SiTe [Cmc21], at 300 K by r2SCAN+rVV10 => lattice thermal conductivity 9.5 W/m-K, lattice thermal conductivity without isotope scattering 10 W/m-K, lattice thermal conductivity including grain-boundary scattering (100 nm grains) 6.5 W/m-K, lattice thermal diffusivity (D_lat) 7.4 mm²/s, isochoric heat capacity Cv 1.29 MJ/(m³ K), heat-capacity-weighted mean anharmonic linewidth relative to frequency (%) 0.77
In₃BF₆ [Cmcm], mobile electrons by r2SCAN with spin–orbit coupling => (PF/τ)_max (300 K) 10 ×10¹⁰ W/(m K² s), (PF/τ)_max (600 K) 27 ×10¹⁰ W/(m K² s), (PF/τ)_max (900 K) 44 ×10¹⁰ W/(m K² s)
CuBiSF₂ [Cmcm] by r2SCAN with spin–orbit coupling => undoped thermopower at 900 K with ∇T along a -622 uV/K, intrinsic S_bb(900 K) -905 uV/K, intrinsic c-axis thermopower at 900 K 160 uV/K
ordered Sr₀.₅Ca₀.₅S₃ [C2] by r2SCAN (remark: has imaginary modes; without LO-TO splitting) => maximum zone-center phonon frequency (no LO-TO splitting) 489 cm-1